{"formula": "Si(001)-(2×1) with all other surface sites capped by H", "case": "reaction SiH3* + H* → SiH2* + H2(g) (elimination from an adsorbed fragment; the group's H leaves with the other site's H) at the two atoms of one dimer (Si-SiH3 and Si-H), 2.36 nm² surface cell", "xc": "transition-state theory on ωB97M-V//r2SCAN+rVV10", "remark": "not checked against measurements", "log10(k/s⁻¹) at 400 °C": -8.8, "log10(k/s⁻¹) at 600 °C": -3.4, "log10(k/s⁻¹) at 800 °C": 0.0, "log10(k/s⁻¹) at 1000 °C": 2.3}
{"formula": "single-silanol-terminated (101) surface of α-cristobalite SiO2 with a hydroxyl density of 4.9 nm⁻²", "case": "etch step (*O)3ZrF + HCl(g) → (*O)2ZrClF···*OH (HCl adding across the Zr-O back bond; Zr in place of the reacting Si atom), 1.63 nm² surface cell", "xc": "transition-state theory on HSE06-D3(BJ)//r2SCAN+rVV10 with a CCSD(T) cluster correction", "remark": "r2SCAN+rVV10 missed its lab check on barriers; a lower adsorbed state, with the proton already passed, may exist", "common logarithm of the rate coefficient in s⁻¹ for crossing the barrier from the adsorbed state at 25 °C": 6.6, "common logarithm of the rate coefficient in s⁻¹ for crossing the barrier from the adsorbed state at 250 °C": 8.9, "common logarithm of the rate coefficient in s⁻¹ for crossing the barrier from the adsorbed state at 600 °C": 10.2}
{"formula": "Si(001)-(2×1), otherwise clean, 1 subsurface Ge atom under the site", "case": "reaction BH2* → BH* + H* (decomposition of an adsorbed fragment; the group's H moves to a surface Si atom that is three or more bonds from its site, and its B atom bonds to a surface Si atom that is two bonds from its site) at the two atoms of one dimer (Si-BH2 and Si-H), 2.36 nm² surface cell", "xc": "transition-state theory on RPBE//r2SCAN+rVV10", "remark": "r2SCAN+rVV10 missed its lab check on barriers; a spin crossing wasn't calculated; a structure isn't fully relaxed; the path was followed in a higher electronic state; the surface rearranged as it relaxed", "log10(k/s⁻¹) at 400 °C": -0.1, "log10(k/s⁻¹) at 600 °C": 3.1, "log10(k/s⁻¹) at 800 °C": 5.1, "log10(k/s⁻¹) at 1000 °C": 6.5}
{"formula": "Ge(100)(2×1) with two H atoms per dimer (one on each Ge)", "case": "etch step (*Ge)2(*GeH)GeH + HF(g) + H2O(g) → (*Ge)(*GeH)GeHF + *GeH + H2O(g) (HF breaking the Ge-Ge back bond, with H2O as the proton's relay), 1.28 nm² surface cell", "xc": "transition-state theory on r2SCAN+rVV10", "remark": "this method missed its lab check on barriers", "common logarithm of the rate coefficient in s⁻¹ for crossing the barrier from the adsorbed state at 25 °C": -16.8, "common logarithm of the rate coefficient in s⁻¹ for crossing the barrier from the adsorbed state at 250 °C": -4.5, "common logarithm of the rate coefficient in s⁻¹ for crossing the barrier from the adsorbed state at 600 °C": 2.0}